Simulation summary

Task: estimate the HSE result for a carbon-on-arsenic substitution next to an interstitial hydrogen atom in CuAu-I ordered GaInAs2 (atomically ordered alloy) (remark: shallow levels aren't counted).
Answer: sole stable charge state q 0 e

Task: estimate the r²SCAN result for a self-trapped hole in Bi3Ga5O12 in Ia-3d.
Answer: energy gain of the trapped state over the delocalized state 0.39 eV, level energy relative to the VBM (E − E_VBM) 1.13 eV, strain energy of the distorted lattice 0.74 eV and hopping activation energy Ea 0.14 eV

Task: estimate the r²SCAN result for the warwickite-type MgGaO4B (210) surface (4 O termination above B, from the bulk band edges).
Answer: electron affinity (EA) 2.55 eV

Task: estimate the DD-RSH-CAM result for an oxygen-site vacancy in alpha-PtO2 in P6_3mc (at (0, 0, 0.11), Wyckoff 2a).
Answer: (0/-) acceptor level above the valence band 2.34 eV, (0/-) acceptor level below the conduction band 1.24 eV, (-/2-) double acceptor level above the valence band 3.20 eV and (-/2-) double acceptor level below the conduction band 0.38 eV

Q: What does HSE give for interstitial H in Cs3LiTi7O16 in P1?
A: The (+/0) donor level above the valence band is 3.82 eV, the (+/0) donor level below the conduction band is 0.74 eV, the (0/-) acceptor level above the valence band is 4.28 eV and the (0/-) acceptor level below the conduction band is 0.28 eV.

Task: estimate the r²SCAN with HSE06 band edges result for a nitrogen-on-sulfur substitution in wurtzite-kesterite ZnCu2SiS4 (Wyckoff 2a (0.16, 0.17, 0.5), at the chemical potential limit that most favors the defect) (remark: further charges may be stable).
Answer: defect formation energy at the valence band maximum (q = 0) 2.49 eV and defect formation energy at the valence band maximum (q = -1) 3.21 eV

Task: estimate the r²SCAN result for the orthorhombic SnPtSe (010) surface in Pca2_1 (Se termination above Pt).
Answer: displacement of surface selenium atoms away from the middle of the slab -0.03 Å

Task: estimate the r²SCAN with HSE06 band edges result for a native nitrogen interstitial in trigonal ScY2N3 in P-3m1.
Answer: number of singly occupied orbitals in the +2 charge state 1, number of singly occupied orbitals in the +1 charge state 2, number of singly occupied orbitals in the 0 charge state 1 and number of singly occupied orbitals in the -1 charge state 0.00

Q: What does r²SCAN give for a carbon divacancy in 4H-SiC in P6_3mc?
A: The E_bind (V_C²⁺ + V_C²⁺ -> (V_C-V_C)⁴⁺, positive if bound) is -1.41 eV, the E_bind (V_C⁺ + V_C²⁺ -> (V_C-V_C)³⁺, positive if bound) is -0.13 eV, the E_bind (V_C⁺ + V_C⁺ -> (V_C-V_C)²⁺, positive if bound) is 0.97 eV, the E_bind (V_C⁰ + V_C⁺ -> (V_C-V_C)⁺, positive if bound) is 1.57 eV, the E_bind (V_C⁰ + V_C⁰ -> (V_C-V_C)⁰, positive if bound) is 1.72 eV and the E_bind (V_C⁻ + V_C⁰ -> (V_C-V_C)⁻, positive if bound) is 2.02 eV.

Q: What does r²SCAN+rVV10 with HSE06 band edges give for a native selenium interstitial in monoclinic La4N2Se3 in C2/c (at the defect's most favorable μ limit)?
A: The defect formation energy at the valence band maximum (q = +2) is 1.77 eV, the defect formation energy at the valence band maximum (q = +1) is 3.00 eV, the defect formation energy at the valence band maximum (q = 0) is 3.33 eV, the defect formation energy at the valence band maximum (q = -1) is 5.23 eV and the defect formation energy at the valence band maximum (q = -2) is 6.65 eV.

Q: What does r²SCAN with HSE06 band edges give for an arsenic-on-germanium substitution in orthorhombic MgSrGe in Pnma (at the defect's most favorable μ limit) (remark: further charges may be stable)?
A: The formation energy with the Fermi level at midgap is 0.30 eV.

Q: What does r²SCAN+rVV10 give for the rhombohedral SrBaTeSe (10-11) surface in R3m (half a layer of Ba termination above Se, from the bulk band edges)?
A: The ionization potential is 3.54 eV.

Task: estimate the PBE0 result for a carbon-on-silicon substitution next to an oxygen-site vacancy in alpha-quartz SiO2 in P3_221 (remark: C_Si–v_O(0) may not be converged; C_Si–v_O(0) has rearranged away from the named sites).
Answer: E_bind (C_Si⁰ + V_O⁰ -> (C_Si-V_O)⁰, positive if bound) 0.62 eV

Q: What does r²SCAN give for a dilute solid solution of silicon in perovskite IrSrO3 in Pnma (remark: it replaces Ir; with a chemical potential of 0.0 eV for the replaced atom)?
A: The solution enthalpy referenced to the pure solute element is -5.31 eV.

Q: What does r²SCAN+rVV10 give for VOF3 in Pc?
A: The E_exf is 16.2 meV Å⁻², the energy per atom required to isolate a layer from the bulk is 44 meV atom⁻¹, the vacuum potential jump across the isolated layer is 0.16 eV and the monolayer thickness t (top to bottom atomic plane) is 3.07 Å.

Q: What does HSE give for an oxygen-on-nitrogen substitution next to an interstitial fluorine atom in GaN (remark: F_i can rearrange into a lower defect)?
A: The E_bind (O_N⁺ + F_i⁻ -> (O_N-F_i)⁰, positive if bound) is 0.99 eV.